Formula  Symmetry  Method  Volume [Å^3/atom]
Y2Sc2Si2N  I4/mmm  BEEF-vdW  19.7